DFT results

Calculations on RuSi thermal ALD (RuF5/purge/SiH3Cl/purge) on RuSi(110) (CsCl-type, Ru/Si-terminated) (doses: 10 Pa for 2 s then 100 Pa for 10 s, with 5 s purges) with a mean-field microkinetic model on rev-vdW-DF2 (worse than guessing on published processes) (remark: this model missed its lab check; some by-products' volatility is assumed; saturation is unsure, as dense layers rebuild the surface; by-products leave only because the model's crowding weakens their binding; self-limited growth, off the film's composition; the outcome rests on a by-product's vapour pressure, which is very unsure) yield a net Ru growth per cycle (100 °C) of 9.8 atoms/nm² and a net Si growth per cycle (100 °C) of 0.00 atoms/nm².
Calculations on wurtzite AlN co-doped with Zn (8.33% of cation sites) and Si (8.33% of cation sites) ((0001) film, +2% biaxial strain, one Al40Zn4Si4N48 SQS) with DFT (PBEsol) (remark: not checked against measurements) yield a static permittivity perpendicular to c (at fixed strain) of 9.09 and a static permittivity along c (at fixed strain) of 10.72.
Calculations on gaseous SnH3(vinyl) (name: trihydrido(vinyl)tin) with ωB97X-D3(BJ) yield a Sn-H distance (center to ligand) of 1.703 Å, a Sn-C distance (center to ligand) of 2.117 Å, a smallest C-Sn-H angle of 107 degrees, a largest C-Sn-H angle of 111 degrees, a smallest H-Sn-H angle of 108 degrees and a largest H-Sn-H angle of 110 degrees.
With ωB97M-V//ωB97X-D3(BJ), we obtain for the metathesis reaction GeCl4 + BH3 → GeHCl3 + BH2Cl in the gas phase (remark: not checked against measurements) a reaction enthalpy at 298 K of -39.9 kJ/mol, a Gibbs energy of reaction at 100 °C and 1 bar of -50.3 kJ/mol, a Gibbs energy of reaction at 200 °C and 1 bar of -53.0 kJ/mol, a Gibbs energy of reaction at 300 °C and 1 bar of -55.7 kJ/mol and a Gibbs energy of reaction at 400 °C and 1 bar of -58.3 kJ/mol.
Calculations on a Si dangling bond (backed by three C) near the interface of nitrided SiO2 on the polar faces of 4H-SiC (0.7 Å into the 4H-SiC from interface 1, the Si face, (0001), of 4H-SiC against nitrided SiO2) with hybrid DFT (HSE06) (remark: one site in one model; this method failed its lab check) yield a transition level above valence band of amorphous SiO2 (0/-1) of 5.39 eV and a transition level below conduction band of amorphous SiO2 (0/-1) of 2.09 eV.
Calculations on SiH2Cl2* on Si/Ti-terminated Ti5Si3(0001) with detailed balance with unit sticking on optB88-vdW//rev-vdW-DF2 (remark: the same calculation in rev-vdW-DF2 missed its lab check on binding energies; the program warned about an electronic state; some starts fell apart, so it may be short-lived) yield a log10 of the desorption rate constant in s⁻¹ (200 °C) of -9.9, a log10 of the desorption rate constant in s⁻¹ (300 °C) of -5.2 and a log10 of the desorption rate constant in s⁻¹ (400 °C) of -1.9.
Calculations on w-Ga0.75Sc0.25N:Lu with Lu at 4.17% of cation sites (σ = 0, single SQS configuration, Ga34Sc12Lu2N48) with hybrid DFT (HSE06) (remark: not checked against measurements) yield a longitudinal sound speed along c at open circuit of 7.04 km/s.
Calculations on O2 adsorbed on hydroxylated wurtzite ZnO(0001), with 5.6 bridging OH per nm² (coverage 0.92 per nm², intact) with rev-vdW-DF2//r²SCAN+rVV10 (remark: not checked against measurements; the slab has an unscreened polarization field) yield an adsorption energy (negative if bound) of -0.14 eV.
Calculations on an unsupported (101) nanosheet comprising 6 cationic layers of t-HfO2 (P42/nmc) (indexed on a 3.6 × 3.6 × 5.2 Å cell, bare, doped with 1 Si for Hf per 45 Å² cell, dopants in the middle layers) with r²SCAN+rVV10 (remark: not checked against measurements) yield a mean effective coordination number of Si of 4.0, a mean bond length of Si of 1.689 Å, a mean Bader charge of Si of 3.20 e and a mean change in the bond vectors far from the dopants of 0.09 Å.
Calculations on the N-terminated (10-11) surface of epsilon-phase TaN containing one Ge-on-Ta point defect at a depth of 3.3 Å with rev-vdW-DF2 (remark: this method missed its lab check on pure metals) yield a substitution energy (Ge taken from solid Ge, Ta returned to solid Ta) of 3.98 eV.
Calculations on tetrakis(tert-butoxo)hafnium adsorbed on a full inhibitor layer of trimethoxy(propyl)silane (bound by Si(nPr)(OMe)3 + H* → SiC5H13O2* + CH4O; 2.5 per nm²) on amorphous HfO2 with 6.7 OH per nm² (1.19 nm² cell) with transition-state theory on ωB97M-V//r²SCAN+rVV10 (remark: not checked against measurements; crowded by its periodic images; one patch of a glass that a learned potential made; with estimated vibrations) yield a log10 of the rate constant of molecular desorption in s⁻¹ (150 °C) of 9.7 and a log10 of the rate constant of molecular desorption in s⁻¹ (250 °C) of 11.8.
With ωB97X-D3(BJ), we obtain for gaseous SFCl⁺ (doublet, cation of: chlorofluorosulfur) a S-F distance of 1.533 Å, a S-Cl distance of 1.895 Å and a Cl-S-F angle of 104 degrees.